When Li$_3$La$_3$Sb$_4$ [I$\bar{4}$3d] is calculated with hybrid DFT (HSE06), the theoretical band gap is 0.62 eV.
We ran hybrid DFT (HSE06) on LiScU$_2$O$_4$Cl$_8$ [C2] and found that its theoretical band gap is 3.66 eV.